Simulation summary

1. (001) face of silicon (2×1 structure, rest of the surface covered with H), band of the umbrella of GeH3 bonded to Ge (one mode per cell) at the reacting site before the step GeH3* → GeH* + H2(g) (at the two atoms of one dimer (Ge-GeH3 and Ge-H)), simulation cell of 2.4 nm²: GGA-PBEsol (remark: not checked against measurements) per-cell infrared absorption intensity for light polarized normal to the surface 94 km/mol
2. OH-terminated amorphous SiO2 (4.1 OH nm⁻²), band of the bend of OH bonded to Si (the lower in wavenumber of 2 such; one mode per cell) at the reacting site after the step O-H* + O-SiMe2(NMe2)* → (O)2SiMe2* + HNMe2 (earlier: SiMe2(NMe2)2 binds at O-H and loses NMe2 as HNMe2), simulation cell of 1.5 nm²: rev-vdW-DF2 (remark: not checked against measurements; one small patch, and a learned potential made the glass; the product may have lower forms) per-cell infrared absorption intensity for light polarized normal to the surface 46 km/mol